{"formula": "P-4m2 Si3Ge with 3.8×10²⁰ In atoms/cm³ occupying 1.04% of the Si positions", "case": "ordered alloy, periodic array of neutral dopants, site beside 2 Si and 2 Ge, at the undoped r2SCAN lattice, site symmetry mm2", "xc": "r2SCAN meta-GGA", "remark": "not checked against measurements; another form is close in energy, and other methods may prefer it", "average first-shell distance around indium [Å]": 2.534, "shortest distance from In to an atom in its first coordination shell [Å]": 2.514, "maximum nearest-neighbor (NN) distance d_max of In [Å]": 2.553, "In displacement from the substitutional site [Å]": 0.03, "average bond length of the replaced host atom before doping [Å]": 2.379, "⟨Δa/a⟩ expected on full cell relaxation [%]": 0.151}